DFT results

Task: estimate the RPBE result for a regular Si-O bond near the interface of amorphous SiO2 on β-Ga2O3(-201) (1.7 Å into the amorphous SiO2 from interface 1, total charge 0, reaction: Si-O + H2 → Si-H + H-O) (remark: one path at one site in one model; the bonds that change differ from those named; an end point may not be fully relaxed; more than one step, with one saddle converged; not checked against measurements).
Answer: ΔETS vs. neutral site + H2(g) 2.17 eV